DFT results

compound  system  method  interstitial hydrogen's donor level below the conduction-band bottom, by HSE06 [eV]  defect's acceptor level by HSE06, above the valence-band top [eV]  defect's deepest level by HSE06, from the nearer band edge [eV]  formation energy of interstitial H⁺ at the valence-band top, from H2 gas, by HSE06 [eV]
Ruddlesden-Popper Ti2Ca3O7  H in an interstitial position (H(i))  the study of a defect in HSE06 (with r²SCAN's lattice and size correction)  0.17  3.91  0.17  -2.18